DFT results

Crystal & Space group & System & Theory & Result \\
\hline
CdHf2O5 & Cc & (010) surface & DFT-r2SCAN & surface energy per unit area 1.45 J m⁻² \\
Co$_{2}$TiIn & P4/mmm & - & PBEsol+DMFT at 600 K with a fixed double counting, paramagnetic & paramagnetic DMFT band gap 0.0 eV; m*/m$_{band}$ (DMFT) 1.73; Sommerfeld coefficient γ per formula unit from DMFT 18.5 mJ/(mol K²); largest single-axis instantaneous local moment from dynamical mean-field theory 1.59 Bohr magnetons; maximum persistent local moment μ$_{loc}$ (one Cartesian component, paramagnetic DMFT) 0.39 Bohr magnetons \\
K$_{14}$(TeSe$_{2}$)(PO$_{4}$)$_{4}$ & P1 & - & DFT-r2SCAN & ρ 2.94 g/cc; energy above the lowest-energy combination of other phases 32 meV/atom; cohesive energy (E$_{coh}$) 4.28 eV per atom \\
CaPb(CO3)2 & P21/c & - & DFT-r2SCAN & ρ 4.64 g/cc; cohesive energy (E$_{coh}$) 5.68 eV per atom \\
SnNbO3F & Cc & - & DFT-HSE06 & magnetization M 0.00 μB/atom \\
ZrNO$_{4}$ & C2/m & - & r2SCAN+rVV10 & E$_{form}$ -1.76 eV per atom \\
Ca5P3 & Pnma & - & r2SCAN+rVV10 & ρ 2.48 g/cc; energy above the lowest-energy combination of other phases 12 meV/atom; cohesive energy (E$_{coh}$) 4.00 eV per atom \\
Ti$_{2}$V$_{3}$P$_{5}$ & Cmcm & - & r2SCAN+rVV10 & atomic volume 14.7 Å^3/atom \\